We ran DFT (r2SCAN) on an O atom (bonded to 2 In and 1 Ga; 3.09 Å from the defect) at an O vacancy (charge 0; the missing O was bonded to 3 In; nearest metals In at 1.7 Å, In at 1.9 Å, In at 2.0 Å, Zn at 3.1 Å and Zn at 3.4 Å) in low-density non-crystalline InGaZnO4 (mass density 4.75 g/cm³) (remark: such values missed their lab check; a learned potential made the glass) and found that its quadrupole coupling C_Q of ¹⁷O is 3.17 MHz and its field-gradient asymmetry η is 0.59.